Simulation summary

crystal	symmetry	theory	remark	result	experimental value
Co2Hf5O12	C2/m	PBE	-	density 7.88 g/cm³; energy above competing phases 127 meV/atom; cohesive energy 6.99 eV/atom	-
Lu12Pd7	Im-3	r2SCAN	-	density 10.69 g/cm³; cohesive energy 4.87 eV/atom; states at Fermi level 0.77 per eV per atom	-
Ca2MnNi3	R-3m	r2SCAN	-	density 5.29 g/cm³; energy above competing phases 75 meV/atom; cohesive energy 3.66 eV/atom; states at Fermi level 0.45 per eV per atom	-
HfIrPt2	Cmcm	r2SCAN	-	formation energy -1.0 eV per atom	-
D019 TiAl3	-	PBE	-	bulk modulus 104 GPa	TiAl3 (tI8, I4/mmm): bulk modulus 105.6 GPa (polycrystal, average of single-crystal constants)
CsLuO2	I-42d	r2SCAN+rVV10	-	density 6.39 g/cm³; energy above competing phases 55 meV/atom; cohesive energy 5.66 eV/atom	CsLuO2 (phase not stated): density 7.8 g/cm³
NaCuMn2O6	Cmcm	r2SCAN+rVV10	the magnetic order is undecided	magnetic moment 0.0 μB per atom	-
CePt	Pm-3m	PBE	-	density 12.18 g/cm³; energy above competing phases 123 meV/atom; cohesive energy 5.90 eV/atom; states at Fermi level 3.32 per eV per atom	-
ScZr2Sb	P4_2/mmc	r2SCAN	-	volume 22 Å³ per atom	-
Th2O2NH	P-4m2	HSE06	-	calculated least direct gap 4.17 eV	-
FeAl2O4	I4_1/amd	r2SCAN+rVV10	-	largest atomic moment 3.24 μB; magnetisation 0.00 T; lead of parallel spins over the best other order -25 meV per magnetic atom	-
PdPt2I6	P-1	r2SCAN+rVV10	-	formation energy -0.2 eV per atom	-